Relaxed structures from a DFT study of these cases:
- an O vacancy with added H near the interface of amorphous Al2O3 on amorphous InGaZnO4
- an O vacancy near the interface of amorphous Al2O3 on amorphous InGaZnO4

They can include metastable forms and reference structures, such as a clean host or a free molecule. Learned potentials proposed many of the starting structures, and made any amorphous part.

A periodic cell (Al52Ga20HIn20O157Zn20, charge +3), relaxed in r2SCAN:
270
Lattice="11 0 0 0 11 0 0 0 25.6374" pbc="T T T"
Ga 8.206 3.586 0.028
O 7.645 9.465 0.24
O 0.311 9.847 0.272
Zn 6.715 0.108 0.404
In 2.644 3.949 0.519
Zn 3.554 0.497 0.611
O 5.787 7.243 0.737
In 9.482 8.855 0.965
O 5.854 3.163 1.07
Ga 5.768 5.338 1.122
In 3.653 7.515 1.074
In 0.125 6.107 1.246
O 1.475 7.683 1.178
O 3.9 5.404 1.301
Zn 0.001 2.908 1.511
O 9.195 3.704 1.538
O 3.384 9.731 1.487
O 3.039 2.155 1.621
O 0.133 0.992 1.656
Zn 1.527 9.555 1.844
O 5.583 0.325 1.952
O 9.419 7.066 2.027
H 8.55 0.024 2.15
O 1.031 4.394 2.217
Ga 5.926 2.036 2.473
O 9.037 10.333 2.63
O 6.358 5.494 2.921
O 4.442 7.784 3.141
Ga 10.618 0.274 3.242
In 4.634 9.908 3.184
O 7.525 1.675 3.287
Ga 2.989 1.993 3.43
Zn 8.865 2.993 3.372
O 0.655 9.753 3.612
Zn 9.419 6.227 3.744
O 0.531 6.52 3.71
O 4.791 2.57 3.868
O 3.249 0.267 4.033
Zn 5.077 4.588 4.003
Ga 1.361 4.789 4.008
In 6.356 7.318 4.1
O 6.425 9.41 4.147
O 10.04 1.476 4.441
O 1.728 2.861 4.423
O 9.473 4.389 4.495
O 3.21 5.045 4.512
Zn 3.498 6.904 4.539
In 7.768 10.96 4.531
Ga 0.76 8.098 4.578
O 8.119 6.846 5.135
Zn 2.05 10.387 5.132
O 2.521 8.447 5.19
Zn 10.957 2.84 5.634
O 6.2 4.077 5.59
Ga 5.56 2.335 5.66
O 0.85 4.814 5.896
O 5.046 6.831 5.948
O 9.02 10.107 5.909
O 6.602 0.902 5.984
In 8.287 4.82 6.127
O 10.866 8.074 6.141
In 2.676 3.858 6.37
O 3.983 2.151 6.588
O 1.021 10.62 6.749
In 8.785 8.184 6.84
Zn 0.327 6.294 6.999
O 9.595 2.56 7.125
In 3.888 8.127 7.1
In 9.991 0.432 7.207
O 1.322 2.425 7.208
Zn 2.598 0.829 7.269
O 4.124 10.228 7.304
Zn 5.593 5.346 7.38
O 9.437 6.149 7.493
O 1.873 7.405 7.743
Ga 0.827 8.999 7.744
O 6.965 8.719 7.781
In 6.349 10.766 7.76
O 3.947 4.413 7.909
O 7.345 4.423 7.918
O 8.316 0.342 8.509
O 5.964 1.844 8.597
In 7.975 2.53 8.623
Ga 4.313 2.674 8.578
O 10.133 8.908 8.551
In 0.173 3.059 8.86
O 3.274 1.085 9.129
Zn 8.483 5.499 9.147
O 5.819 6.099 9.233
O 4.2 8.261 9.175
O 10.831 0.964 9.274
O 1.9 9.646 9.28
Ga 3.829 10.129 9.285
O 9.395 3.807 9.711
Zn 2.177 7.593 9.727
In 6.307 8.126 9.712
O 5.645 10.384 9.842
Zn 1.524 0.389 10.027
O 1.632 3.926 10.007
Ga 9.942 7.956 10.169
O 8.257 7.102 10.251
O 4.452 3.408 10.361
Ga 4.657 5.278 10.382
O 0.402 6.915 10.436
In 9.269 0.195 10.511
Zn 5.944 1.286 10.56
O 7.842 1.745 10.706
O 3.143 6.356 10.83
Ga 2.797 3.001 11.19
O 9.7 9.371 11.358
O 2.009 1.398 11.546
In 1.162 5.336 11.658
In 9.09 3.028 11.789
O 3.369 9.365 11.75
O 5.403 5.918 12.024
Ga 4.211 7.501 11.979
O 5.888 8.47 11.998
Zn 7.475 6.396 12.052
O 5.107 1.229 12.262
O 10.941 3.657 12.312
O 10.028 1.016 12.413
Zn 4.964 10.323 12.42
O 8.096 4.68 12.48
O 2.777 4.17 12.579
Ga 0.816 1.279 12.915
Ga 9.782 8.969 13.184
O 8.286 7.805 13.291
Ga 2.254 9.126 13.252
Zn 4.309 4.861 13.447
O 0.52 8.295 13.414
O 3.213 7.393 13.486
Ga 5.93 2.032 13.661
O 7.804 2.213 13.734
O 0.52 5.642 13.664
Ga 6.674 8.491 13.826
O 1.48 10.781 13.769
O 5.855 3.832 14
Al 0.013 4.017 14.117
Al 7.692 4.121 14.104
O 6.24 10.252 14.06
O 0.704 2.364 14.356
Al 0.612 7.026 14.669
O 9.509 10.028 14.654
In 9.29 1.131 14.834
O 9.368 3.836 14.879
O 3.103 9.31 15.033
O 7.413 5.644 15.059
O 5.687 7.666 15.234
O 4.096 5.742 15.305
Al 3.614 7.575 15.301
O 5.306 1.496 15.355
Al 1.907 10.513 15.501
O 3.03 3.423 15.739
O 1.959 6.825 15.739
O 10.193 7.313 15.655
Al 6.161 10.984 15.672
Al 5.778 5.779 15.847
O 0.653 4.277 15.988
Al 2.433 5.082 16.035
Al 8.622 6.56 16.035
Al 1.365 2.533 16.055
O 7.792 0.383 16.234
Al 9.827 9.05 16.193
O 2.226 1.02 16.256
O 8.141 8.307 16.334
O 0.518 9.718 16.305
Al 4.572 2.823 16.356
O 10.474 1.909 16.539
Al 9.747 3.615 16.69
O 5.699 4.173 16.76
O 5.522 9.809 16.798
Al 6.489 8.277 16.943
O 8.896 5.213 17.196
O 8.019 2.885 17.268
O 3.937 7.729 17.267
O 6.605 6.452 17.389
Al 7.225 4.413 17.624
O 2.763 10.247 17.746
Al 7.857 1.223 17.784
O 2.501 5.239 17.81
O 4.273 2.003 17.878
Al 4.194 9.363 17.852
O 1.526 2.616 18.013
Al 1.038 9.65 18.003
Al 2.637 1.105 18.091
Al 2.704 6.915 18.279
O 10.13 9.142 18.359
O 10.313 3.571 18.475
O 1.355 8.01 18.51
Al 10.852 1.828 18.591
Al 1.146 4.335 18.62
O 6.444 0.598 18.657
O 6.716 8.566 18.725
O 0.826 0.236 18.788
O 9.276 0.869 18.76
O 0.122 5.794 18.864
Al 7.205 6.858 19.147
Al 9.448 5.106 19.18
Al 10.698 7.491 19.205
O 7.443 4.844 19.332
O 8.948 6.907 19.317
Al 5.082 1.601 19.427
Al 9.476 10.318 19.564
O 4.564 9.43 19.652
Al 6.378 10.06 19.788
O 3.353 0.965 19.86
O 3.455 6.797 19.892
O 1.88 4.269 20.313
O 0.439 1.948 20.404
O 5.942 2.939 20.364
O 5.969 6.5 20.391
O 8.01 10.152 20.466
Al 0.947 0.23 20.658
Al 4.828 7.839 20.724
Al 6.151 4.739 20.772
O 2.062 9.786 20.799
O 5.632 0.481 20.932
O 9.775 4.698 20.887
O 0.127 7.529 20.933
Al 3.702 10.535 20.882
Al 2.944 5.522 21.002
O 10.448 10.347 20.999
Al 1.292 3.02 21.443
O 6.147 8.894 21.529
O 4.373 4.658 21.628
Al 6.57 1.873 21.682
Al 0.061 5.808 21.713
Al 1.683 8.182 21.718
O 3.606 8.206 22.011
O 1.811 6.294 22.109
Al 7.658 9.573 22.08
O 8.248 2.308 22.229
O 7.204 4.86 22.293
Al 8.915 4.213 22.374
O 0.98 0.486 22.483
O 2.696 2.468 22.471
O 0.434 3.986 22.612
O 3.827 10.915 22.676
Al 10.651 10.198 22.783
Al 4.12 3.428 22.871
O 9.123 9.043 22.911
O 9.793 5.978 22.962
O 7.14 0.035 23.106
O 5.629 2.487 23.075
O 0.83 8.874 23.239
Al 2.449 0.859 23.271
Al 5.358 10.747 23.53
Al 4.166 7.877 23.625
Al 8.457 1.262 23.673
Al 6.663 5.787 23.706
O 5.1 6.446 23.699
Al 9.354 7.458 23.686
O 9.95 0.391 24.122
O 9.294 3.745 24.163
O 7.662 7.197 24.195
Al 0.08 3.906 24.297
O 5.377 9.118 24.252
O 4.044 3.479 24.651
O 2.856 7.978 24.762
O 2.111 0.51 24.935
O 5.132 0.776 24.996
Al 5.603 2.558 24.953
Al 1.105 8.366 24.962
O 7.528 1.873 25.123
O 10.402 7.57 25.124
O 6.82 4.761 25.187
Al 6.595 8.212 25.185
O 0.466 2.493 25.263
O 0.994 5.058 25.275
Al 0.376 0.678 25.429

A periodic cell (Al52Ga20HIn20O157Zn20, charge +3), relaxed in r2SCAN:
270
Lattice="11 0 0 0 11 0 0 0 25.6374" pbc="T T T"
Ga 8.22 3.595 0.064
O 0.319 9.875 0.285
Zn 6.82 0.172 0.528
In 2.646 3.978 0.523
Zn 3.557 0.527 0.62
O 5.865 7.32 0.85
O 5.874 3.189 1.107
In 3.664 7.559 1.103
Ga 5.781 5.374 1.165
O 3.917 5.454 1.235
O 1.485 7.72 1.201
In 9.51 8.87 1.154
In 0.146 6.123 1.268
Zn 0.027 2.903 1.546
O 3.413 9.773 1.49
O 3.07 2.186 1.612
O 9.218 3.698 1.557
O 0.216 0.998 1.67
Zn 1.553 9.62 1.863
O 5.703 0.314 2.049
O 9.385 6.993 2.023
O 1.065 4.406 2.207
Ga 5.905 2.074 2.523
O 8.945 10.309 2.567
O 6.338 5.488 2.957
Ga 10.458 0.21 3.136
O 4.397 7.79 3.151
In 4.62 9.918 3.227
Ga 2.946 2.001 3.423
Zn 8.889 2.972 3.391
O 7.396 1.861 3.528
O 0.624 9.75 3.593
O 0.518 6.519 3.695
Zn 9.4 6.203 3.757
O 4.723 2.585 3.882
O 3.202 0.271 4.012
Ga 1.343 4.795 4.021
Zn 5.068 4.582 4.056
In 6.327 7.308 4.123
O 6.381 9.378 4.189
O 10.021 1.46 4.372
O 1.688 2.871 4.41
In 7.769 10.934 4.381
O 9.512 4.38 4.513
O 3.196 5.047 4.506
Zn 3.454 6.908 4.546
Ga 0.737 8.104 4.56
O 8.1 6.817 5.138
Zn 1.959 10.41 5.088
O 2.494 8.465 5.185
Ga 5.591 2.289 5.628
Zn 10.952 2.806 5.597
O 6.191 4.058 5.62
O 6.575 0.816 5.931
O 0.864 4.824 5.908
O 5.018 6.815 5.944
O 8.968 10.102 5.87
In 8.293 4.791 6.131
O 10.85 8.071 6.128
In 2.68 3.851 6.366
O 3.999 2.148 6.577
O 0.995 10.624 6.742
In 8.771 8.182 6.808
Zn 0.317 6.296 6.997
O 9.589 2.554 7.097
In 3.863 8.124 7.086
In 9.953 0.418 7.153
Zn 2.611 0.814 7.238
O 1.325 2.408 7.18
O 4.11 10.22 7.294
Zn 5.591 5.322 7.371
O 9.431 6.145 7.49
O 1.857 7.408 7.74
Ga 0.813 9.003 7.734
In 6.355 10.741 7.716
O 6.958 8.696 7.77
O 3.938 4.407 7.917
O 7.348 4.409 7.927
O 8.312 0.331 8.494
O 10.121 8.899 8.541
O 5.969 1.824 8.579
In 7.975 2.514 8.614
Ga 4.321 2.658 8.554
In 0.173 3.043 8.825
O 3.271 1.078 9.114
Zn 8.488 5.49 9.139
O 5.81 6.09 9.223
O 4.188 8.253 9.166
O 10.823 0.959 9.255
O 1.893 9.643 9.271
Ga 3.827 10.125 9.261
O 9.403 3.792 9.7
Zn 2.169 7.594 9.721
In 6.297 8.114 9.691
O 5.643 10.367 9.826
Zn 1.518 0.394 10
O 1.622 3.905 9.997
O 8.248 7.088 10.248
Ga 9.934 7.942 10.15
O 4.454 3.392 10.349
Ga 4.644 5.264 10.36
O 0.395 6.906 10.436
In 9.273 0.183 10.487
Zn 5.946 1.266 10.536
O 7.844 1.731 10.698
O 3.132 6.345 10.823
Ga 2.799 2.984 11.169
O 9.691 9.358 11.343
O 2.012 1.381 11.536
In 1.16 5.316 11.64
In 9.091 3.021 11.768
O 3.367 9.349 11.75
O 5.394 5.903 12.012
Zn 7.467 6.379 12.033
Ga 4.203 7.487 11.97
O 5.883 8.455 11.997
O 5.119 1.214 12.249
O 10.941 3.637 12.312
O 10.025 1.004 12.409
Zn 4.971 10.31 12.391
O 8.1 4.67 12.479
O 2.775 4.147 12.567
Ga 0.814 1.275 12.899
Ga 9.778 8.954 13.161
Ga 2.254 9.12 13.246
O 8.284 7.786 13.291
Zn 4.309 4.845 13.428
O 0.519 8.287 13.408
O 3.213 7.386 13.487
Ga 5.932 2.021 13.649
O 7.805 2.207 13.735
O 0.533 5.624 13.659
Ga 6.669 8.479 13.81
O 1.476 10.775 13.764
O 5.853 3.821 14.001
Al 0.013 4.003 14.11
Al 7.695 4.107 14.1
O 6.243 10.239 14.057
O 0.686 2.34 14.36
O 9.509 10.018 14.633
Al 0.619 7.014 14.653
In 9.305 1.127 14.813
O 9.371 3.829 14.881
O 3.089 9.298 15.043
O 7.415 5.626 15.068
O 5.692 7.656 15.236
O 5.312 1.486 15.349
O 4.093 5.73 15.303
Al 3.609 7.564 15.297
Al 1.892 10.506 15.492
O 10.198 7.304 15.639
O 3.027 3.408 15.738
O 1.955 6.814 15.742
Al 6.171 10.976 15.663
Al 5.776 5.767 15.84
O 0.652 4.264 15.989
Al 2.433 5.071 16.031
Al 8.631 6.55 16.024
Al 1.362 2.52 16.055
O 7.805 0.377 16.228
Al 9.825 9.042 16.155
O 2.219 1.006 16.262
Al 4.577 2.814 16.344
O 8.15 8.295 16.34
O 0.505 9.717 16.314
O 10.478 1.901 16.553
Al 9.759 3.612 16.689
O 5.699 4.164 16.761
O 5.527 9.807 16.8
Al 6.489 8.267 16.934
O 8.912 5.215 17.201
O 8.029 2.888 17.269
O 3.939 7.725 17.268
O 6.605 6.441 17.392
Al 7.231 4.417 17.614
Al 7.871 1.223 17.774
O 2.502 5.231 17.808
Al 4.191 9.361 17.845
O 2.758 10.243 17.768
O 4.276 1.995 17.87
O 1.532 2.606 18.022
Al 1.03 9.644 18.01
Al 2.642 1.1 18.092
Al 2.708 6.907 18.278
O 10.145 9.137 18.397
O 10.326 3.574 18.481
O 1.364 8.007 18.526
Al 10.857 1.824 18.591
Al 1.163 4.326 18.634
O 6.455 0.608 18.656
O 6.715 8.561 18.721
O 0.817 0.225 18.812
O 9.277 0.873 18.772
O 0.144 5.79 18.911
Al 7.212 6.856 19.14
Al 9.458 5.105 19.176
Al 10.7 7.495 19.216
O 7.445 4.832 19.331
O 8.953 6.899 19.312
Al 5.084 1.605 19.418
Al 9.491 10.324 19.578
O 4.568 9.434 19.654
Al 6.384 10.063 19.767
O 3.361 0.973 19.864
O 3.476 6.782 19.887
O 1.925 4.254 20.323
O 0.443 1.95 20.414
O 5.909 2.949 20.387
O 5.982 6.499 20.397
O 8.011 10.152 20.462
Al 0.943 0.231 20.677
Al 4.838 7.842 20.709
Al 6.169 4.742 20.765
O 2.075 9.8 20.84
O 5.638 0.478 20.927
O 9.768 4.717 20.892
Al 3.723 10.555 20.894
Al 2.958 5.53 21.018
O 0.103 7.553 20.952
O 10.437 10.355 21.036
Al 1.301 3.021 21.449
O 6.154 8.88 21.534
Al 6.571 1.867 21.681
O 4.399 4.721 21.723
Al 0.057 5.82 21.706
Al 1.662 8.191 21.731
O 3.607 8.177 22.006
O 1.801 6.301 22.096
Al 7.645 9.6 22.075
O 8.25 2.333 22.206
O 7.211 4.854 22.292
Al 8.934 4.199 22.37
O 0.974 0.498 22.504
O 2.704 2.472 22.477
O 0.42 3.974 22.61
O 3.844 10.941 22.698
Al 10.646 10.225 22.817
Al 4.133 3.411 22.883
O 9.837 5.979 22.995
O 9.077 9.08 22.998
O 7.156 0.076 23.111
O 5.628 2.442 23.094
Al 2.448 0.868 23.282
O 0.797 8.87 23.261
Al 4.145 8.008 23.633
Al 5.371 10.866 23.59
Al 8.483 1.344 23.679
Al 6.721 5.766 23.709
Al 9.412 7.463 23.729
O 5.297 6.726 23.907
O 9.933 0.41 24.141
O 9.286 3.715 24.161
O 7.743 7.142 24.215
Al 0.082 3.922 24.304
O 5.355 9.227 24.267
O 4.069 3.522 24.652
H 8.174 9.692 24.739
O 2.85 8.023 24.775
O 2.122 0.527 24.941
Al 5.619 2.605 25.001
Al 6.438 8.03 25.016
Al 1.093 8.401 25.01
O 5.167 0.828 25.086
O 7.549 1.886 25.148
O 6.802 4.736 25.18
O 10.396 7.616 25.193
O 0.472 2.512 25.27
O 0.995 5.084 25.268
Al 0.394 0.698 25.465
O 7.719 9.474 25.585

A periodic cell (Al52Ga20In20O157Zn20, charge +2), relaxed in HSE06:
269
Lattice="11 0 0 0 11 0 0 0 25.6374" pbc="T T T"
Ga 8.185 3.589 0.041
O 7.66 9.467 0.176
O 0.293 9.866 0.263
Zn 6.825 0.122 0.528
In 2.652 3.985 0.512
Zn 3.531 0.536 0.6
O 5.772 7.292 0.714
O 5.883 3.167 1.06
Ga 5.765 5.399 1.114
In 3.646 7.565 1.058
In 9.435 8.926 1.089
O 3.9 5.449 1.244
In 0.134 6.149 1.227
O 1.483 7.718 1.174
Zn 0.014 2.905 1.507
O 9.182 3.637 1.541
O 3.388 9.785 1.484
O 0.207 0.989 1.643
O 3.044 2.198 1.607
Zn 1.52 9.617 1.825
O 5.673 0.353 2.037
O 9.421 7.043 2.005
O 1.018 4.428 2.211
Ga 5.929 2.09 2.502
O 8.996 10.284 2.672
O 6.308 5.549 2.921
Ga 10.485 0.232 3.138
O 4.407 7.826 3.111
In 4.62 9.948 3.184
Ga 2.973 2.013 3.414
Zn 8.893 2.973 3.39
O 7.381 1.868 3.565
O 0.671 9.78 3.603
Zn 9.402 6.231 3.722
O 0.529 6.544 3.717
O 4.743 2.617 3.859
O 3.244 0.298 4.033
Zn 5.066 4.609 4.024
Ga 1.349 4.814 4.006
In 6.317 7.349 4.104
O 6.363 9.41 4.175
O 10.075 1.519 4.346
O 1.739 2.896 4.416
In 7.774 10.931 4.383
O 9.457 4.42 4.511
O 3.194 5.082 4.501
Zn 3.469 6.941 4.503
Ga 0.741 8.135 4.551
O 8.09 6.873 5.114
Zn 1.988 10.412 5.076
O 2.499 8.467 5.196
Ga 5.617 2.304 5.594
Zn 10.969 2.818 5.609
O 6.181 4.089 5.603
O 0.865 4.816 5.897
O 5.022 6.852 5.93
O 8.96 10.138 5.907
O 6.606 0.842 5.953
In 8.245 4.876 6.089
O 10.861 8.106 6.124
In 2.697 3.849 6.332
O 4.037 2.163 6.57
O 1.018 10.639 6.748
In 8.789 8.209 6.799
Zn 0.318 6.312 6.952
O 9.647 2.504 7.144
In 3.852 8.14 7.059
In 9.973 0.399 7.202
Zn 2.632 0.844 7.234
O 1.361 2.435 7.195
O 4.136 10.225 7.265
Zn 5.582 5.324 7.372
O 9.423 6.186 7.456
O 1.86 7.423 7.736
Ga 0.836 9.017 7.731
In 6.403 10.759 7.719
O 7.002 8.723 7.787
O 3.936 4.405 7.89
O 7.378 4.414 7.893
O 8.338 0.345 8.537
Ga 4.345 2.671 8.544
O 10.153 8.913 8.549
O 6.001 1.851 8.605
In 8.005 2.528 8.609
In 0.187 3.025 8.83
O 3.301 1.086 9.106
Zn 8.517 5.502 9.107
O 4.214 8.264 9.126
O 5.818 6.086 9.23
Ga 3.862 10.138 9.198
O 10.86 0.954 9.3
O 1.939 9.655 9.263
O 9.417 3.799 9.69
Zn 2.182 7.609 9.716
In 6.298 8.11 9.669
O 5.659 10.37 9.799
Zn 1.569 0.393 10.025
O 1.592 3.92 10.014
O 8.264 7.096 10.24
Ga 9.942 7.966 10.158
O 4.43 3.418 10.334
Ga 4.65 5.281 10.38
In 9.31 0.211 10.529
Zn 5.99 1.253 10.54
O 0.404 6.936 10.467
O 7.887 1.746 10.715
O 3.153 6.379 10.824
Ga 2.785 3.013 11.165
O 9.696 9.373 11.364
O 2.023 1.404 11.561
In 1.158 5.34 11.656
In 9.107 3.05 11.772
O 3.36 9.34 11.809
O 5.398 5.913 12.021
Zn 7.476 6.383 12.031
Ga 4.204 7.498 11.996
O 5.881 8.459 12.002
O 5.172 1.209 12.258
O 10.923 3.694 12.321
Zn 4.957 10.314 12.421
O 10.055 1.027 12.452
O 2.787 4.189 12.545
O 8.082 4.663 12.485
Ga 0.848 1.262 12.945
Ga 9.777 8.945 13.182
O 8.274 7.798 13.288
Ga 2.255 9.104 13.296
Zn 4.315 4.854 13.444
O 0.516 8.286 13.447
O 3.225 7.369 13.516
Ga 5.943 2.021 13.675
O 0.561 5.634 13.681
O 7.812 2.207 13.767
Ga 6.66 8.476 13.822
O 1.494 10.768 13.813
O 5.859 3.82 14.013
Al 0.025 4.018 14.12
Al 7.702 4.107 14.112
O 6.231 10.229 14.081
O 0.769 2.398 14.344
Al 0.618 7.009 14.69
O 9.505 10.01 14.651
In 9.278 1.107 14.833
O 9.383 3.848 14.882
O 7.417 5.621 15.077
O 3.092 9.277 15.067
O 5.696 7.643 15.246
O 4.099 5.72 15.329
Al 3.616 7.546 15.323
O 5.308 1.481 15.365
Al 1.911 10.488 15.548
O 10.184 7.291 15.657
Al 6.159 10.966 15.686
O 3.037 3.41 15.766
O 1.96 6.804 15.767
Al 5.783 5.75 15.856
O 0.657 4.268 16.013
Al 1.368 2.527 16.059
Al 2.436 5.064 16.058
Al 8.614 6.54 16.058
O 7.79 0.369 16.237
Al 9.823 9.027 16.173
O 2.22 1.012 16.273
O 0.5 9.7 16.326
Al 4.575 2.803 16.373
O 8.147 8.289 16.354
O 10.473 1.899 16.506
Al 9.76 3.603 16.688
O 5.707 4.149 16.776
O 5.52 9.787 16.807
Al 6.486 8.253 16.948
O 8.902 5.193 17.209
O 8.031 2.868 17.271
O 3.942 7.706 17.281
O 6.618 6.428 17.391
Al 7.238 4.393 17.63
O 2.748 10.221 17.727
Al 7.864 1.208 17.786
O 2.498 5.223 17.83
O 4.272 1.978 17.89
Al 4.184 9.344 17.852
O 1.52 2.602 18.022
Al 1.02 9.627 18.024
Al 2.63 1.087 18.103
Al 2.703 6.898 18.291
O 10.143 9.124 18.399
O 10.313 3.553 18.481
O 1.355 7.99 18.523
Al 10.862 1.818 18.605
Al 1.14 4.322 18.631
O 6.453 0.583 18.657
O 9.292 0.852 18.748
O 6.707 8.535 18.727
O 0.836 0.226 18.795
O 0.115 5.777 18.878
Al 9.446 5.091 19.195
Al 7.202 6.831 19.154
Al 10.694 7.473 19.222
O 7.44 4.818 19.339
O 8.943 6.886 19.32
Al 5.085 1.571 19.435
O 4.553 9.411 19.642
Al 9.482 10.313 19.576
Al 6.374 10.029 19.79
O 3.349 0.937 19.86
O 3.457 6.775 19.898
O 1.874 4.262 20.323
O 0.447 1.94 20.408
O 5.938 2.907 20.387
O 5.961 6.468 20.389
O 8.009 10.159 20.46
Al 0.958 0.222 20.666
Al 4.83 7.82 20.716
Al 6.144 4.711 20.787
O 2.067 9.779 20.811
O 5.614 0.451 20.914
O 9.762 4.701 20.908
O 0.125 7.518 20.942
Al 3.716 10.517 20.898
Al 2.941 5.51 21.014
O 10.452 10.352 21.004
Al 1.282 3.02 21.455
O 6.164 8.874 21.479
O 4.366 4.634 21.637
Al 6.564 1.825 21.703
Al 0.053 5.809 21.737
Al 1.675 8.18 21.73
O 3.611 8.21 22.001
O 1.812 6.295 22.111
Al 7.647 9.576 22.074
O 8.234 2.313 22.233
O 7.185 4.854 22.311
Al 8.896 4.221 22.392
O 0.982 0.483 22.478
O 2.687 2.469 22.475
O 0.429 3.996 22.617
O 3.839 10.929 22.691
Al 10.639 10.204 22.788
Al 4.123 3.404 22.881
O 9.111 9.053 22.901
O 9.793 6 22.982
O 7.117 0.06 23.068
O 5.61 2.434 23.09
O 0.811 8.874 23.238
Al 2.444 0.859 23.267
Al 4.156 7.885 23.622
Al 5.356 10.774 23.581
Al 8.45 1.272 23.673
Al 6.649 5.8 23.715
O 5.083 6.449 23.689
Al 9.351 7.483 23.717
O 9.942 0.405 24.098
O 9.277 3.761 24.168
O 7.644 7.215 24.159
O 5.379 9.119 24.212
Al 0.063 3.913 24.302
O 4.05 3.46 24.656
O 2.842 8.015 24.752
O 2.101 0.526 24.922
Al 5.598 2.521 24.977
Al 1.075 8.399 24.978
O 5.157 0.754 25.062
O 7.525 1.879 25.114
O 0.441 2.495 25.245
O 6.84 4.818 25.218
O 10.377 7.614 25.159
Al 6.598 8.235 25.158
O 0.987 5.053 25.279
Al 0.369 0.687 25.431
